Calculations on NbNiPt (C2/c) (biaxial ε∥ = +3%, (001) plane) with PET-MAD-S 1.6 (machine-learned potential) yield a strain energy of 31.59 meV atom⁻¹ and a mean in-plane stress (negative in compression) of 10.73 GPa. Calculations on Rb3RhH6 (Fm-3m) (uniaxial strain ∥ [110]: -2.4%) with r2SCAN meta-GGA yield a strain energy of 1.100 meV atom⁻¹ and a tension-positive uniaxial stress of -0.900 GPa. With AM05, we obtain for CsAuZnSe2 (Cmme) (+2.25% shear deformation between [001] and [100]) a strain energy of 0.596 meV atom⁻¹ and a shear stress of 0.293 GPa. With DFT (PBEsol), we obtain for tetragonal PbTiO3 (P4mm) (-3.6% uniaxial strain along [100]) a strain energy of 5.355 meV atom⁻¹ and a tension-positive uniaxial stress of -3.678 GPa.